First-principles data

According to r2SCAN+D3(BJ), a Bi_Zr center in HfS4Zr (C2/m) (x_Bi = 25%) (remark: doubtful) has a total spin magnetic moment of the cell of 0.127 Bohr magnetons and a maximum local spin moment of 0.012 Bohr magnetons. According to PBEsol, the (100) surface of Bi2Ca2OSr2 (Imm2) (thickness t = 12.0 Å) has a mean nearest-neighbor separation of 2.712 angstrom, a z_max − z_min of the slab's atomic positions of 9.963 angstrom and a minimum nearest-neighbour distance of 2.247 angstrom. At the PBEsol level, the (11-20) surface of As2GaIn2Sb (P3m1) (thickness t = 8.6 Å) shows a surface energy of 0.42 J/m^2. According to PBE, a (001) slab of Mg2Zn (approximately 10 Å in thickness, {0001}-oriented in the parent hexagonal frame, silver in place of the outermost magnesium) (remark: doubtful) has an electronic DOS in a window of about ±0.2 eV centered on the Fermi energy of 0.379 states/eV per atom. At the PBEsol level, As2MgSn (R3m) shows a lattice parameter along the a axis of 4.286 angstrom, a lattice constant c of 20.76 angstrom, a ρ_calc of 4.417 g/cc, a mean nearest-neighbor separation of 2.580 angstrom and a minimum nearest-neighbour distance of 2.533 angstrom. At the PBE level, S substituting for P (next to 6 Nb) in TaNb3AsP3 (Pmm2) (16.7% S) (remark: doubtful: the average over energy may be far from the value at the Fermi level itself, and can even change the other way) shows an electronic DOS in a window of about ±0.4 eV centered on the Fermi energy of 0.292 states/eV per atom. According to PBEsol+SOC, the (0001) surface of rhombohedral Sb (thickness t = 14.7 Å) (remark: doubtful: the k-mesh, or the interpolation on it, may be too coarse) has a work function Φ of 4.27 eV. Experimentally, Sb (R-3m) has a work function of 4.55 eV (polycrystal, preferred literature value). At the SevenNet-0 (machine-learned potential) level, the (111) surface of cuprite-type Ag2O (Pn-3m) (thickness t = 8.0 Å) shows a surface energy of 0.47 J/m^2.